DFT results

## the reaction Al(C2H5)I2* → Al(C2H5)I* + I* on Al-terminated θ-CuAl2(001)
harmonic transition-state theory on rev-vdW-DF2 results
remark: this method missed its lab check on barriers
base-10 logarithm of the forward reaction rate constant in s⁻¹ at 200 °C: 10.9
base-10 logarithm of the forward reaction rate constant in s⁻¹ at 300 °C: 11.3
base-10 logarithm of the forward reaction rate constant in s⁻¹ at 400 °C: 11.5
log10 of the reverse reaction rate per site in s⁻¹ at unit coverages and 300 °C: 11.8
log10 of the reaction probability per gas-surface collision at 300 °C: 0.0

## reaction Ru(EtCp)2* + O* → Ru(cyclo[C(CH2CH2)CHCHCHCH])(EtCp)* + OH* on Ru(10-11)
harmonic transition-state theory on RPBE//rev-vdW-DF2 results
log10 of the site-normalized forward rate constant in s⁻¹ at unit coverages, 200 °C: -6.6
log10 of the site-normalized forward rate constant in s⁻¹ at unit coverages, 300 °C: -3.4
log10 of the site-normalized forward rate constant in s⁻¹ at unit coverages, 400 °C: -1.1
log10 of the reverse reaction rate per site in s⁻¹ at unit coverages and 300 °C: -11.2

## MoO(acac)* → Mo(acac)* + O* on the Mo(110) surface, acac: acetylacetonate
harmonic transition-state theory on RPBE//rev-vdW-DF2 results
remark: the barrier may be far too high, as the path may not begin at the reactant's lowest pose
base-10 logarithm of the forward reaction rate constant in s⁻¹ at 200 °C: 2.4
base-10 logarithm of the forward reaction rate constant in s⁻¹ at 300 °C: 4.2
base-10 logarithm of the forward reaction rate constant in s⁻¹ at 400 °C: 5.5
log10 of the reverse reaction rate per site in s⁻¹ at unit coverages and 300 °C: 5.2

## CHC(ads) → CH(ads) + C(ads) on Rh(111)
harmonic transition-state theory on rev-vdW-DF2 results
remark: this method missed its lab check on barriers
base-10 logarithm of the forward reaction rate constant in s⁻¹ at 200 °C: 3.6
base-10 logarithm of the forward reaction rate constant in s⁻¹ at 300 °C: 5.2
base-10 logarithm of the forward reaction rate constant in s⁻¹ at 400 °C: 6.3
log10 of the reverse reaction rate per site in s⁻¹ at unit coverages and 300 °C: 1.3